DFT results

Formula; Space group; Functional; Remark; Result
B1 CdO; -; r2SCAN + SOC; The undoped crystal's own electrons and holes change the coefficient by 10 μV/K or more up to 10¹⁹ per cm³ at 300 K, up to 10²⁰ at 600 K and up to 10²¹ at 900 K, and the second set's often at heavier doping and lower temperature too. Those values, of which some even have their sign reversed, hang on the gap, and on giving electrons and holes the same relaxation time. r2SCAN usually makes a gap too narrow. HSE06 gives these bands a gap of 0.88 eV; "undoped thermopower S at 300 K with relaxation time inversely proportional to the DOS -117 uV/K; undoped thermopower S at 600 K with relaxation time inversely proportional to the DOS -77 uV/K; undoped thermopower S at 900 K with relaxation time inversely proportional to the DOS -64 uV/K"
La2Sn2O7; Fd-3m; DFT (r2SCAN); without LO-TO splitting; highest-frequency Γ mode without LO–TO splitting 686 cm-1